First-principles data

We ran HSE06 on Sb on Ga's site in zinc-blende GaP (F-43m) (in its lowest form at each charge) (remark: not checked against measurements) and found that its diagonal component of the isotropic elastic dipole tensor, P_11 = P_22 = P_33 (charge state 0, positive for lattice expansion) is 9.8 eV.